{"formula": "AgZnSO4F", "sg": "C2/c", "xc": "DFT-PBEsol", "volume [Å³/atom]": 12.0}
{"formula": "F₆FrIr", "sg": "R3̄", "xc": "DFT-r2SCAN", "remark": "doubtful: two programs disagree under PBEsol", "lattice constant a [Å]": 7.968}
{"formula": "Fe₅Hf", "sg": "F4̄3m", "case": "pressure: 5 GPa", "xc": "HISS", "lowest optical phonon at the zone centre (negative if imaginary) [cm⁻¹]": 157.9}
{"formula": "AlAs₂B", "sg": "P4̄m2", "case": "(001) biaxial strain, ε_∥ = +1.5%, ε_⊥ = 0", "xc": "DFT-PBEsol", "lowest optical phonon at the zone centre (negative if imaginary) [cm⁻¹]": 75.51}
{"formula": "AlC₂Nb₄Ti", "sg": "P6̄m2", "xc": "optB86b-vdW", "density of states within about 0.2 eV of the Fermi level [states/eV per atom]": 0.810}
{"formula": "In4GaAs3Sb2", "sg": "R3m", "xc": "SOGGA", "remark": "without LO-TO splitting", "top optical phonon [cm-1]": 219}
{"formula": "Al₂MgO₆Sn", "sg": "R3", "case": "ε_biax = +0.5% in the (0001) plane", "xc": "DFT-PBEsol", "volume [Å³/atom]": 9.8}
{"formula": "NiAs-type BeSe", "xc": "PET-OMAD-S (machine-learned potential)", "volume [Å³/atom]": 14.5}
{"formula": "Cs3TeO4F", "sg": "P-43m", "case": "-1.5% biaxial strain in the (111) plane", "xc": "HSE06+BSE", "binding energy of the lowest direct exciton [eV]": 2.588, "energy of the lowest bright exciton [eV]": 3.599}
{"formula": "Ga₄NP₂Sb", "sg": "P4̄m2", "xc": "DFT-HSE06", "bulk modulus [GPa]": 90}
{"formula": "SrCr2Sb2", "sg": "P-3m1", "xc": "MS-B86bl", "density of states within about 0.2 eV of the Fermi level [states/eV per atom]": 0.307, "spin polarisation near the Fermi level [%]": 100, "largest spin moment on one atom [μB]": 3.863}
{"formula": "B₂NP", "sg": "Pmn2₁", "xc": "LDA (VWN)", "remark": "doubtful: the gap is so narrow that the bands may be inverted", "mean electron mass [m_e]": 0.71}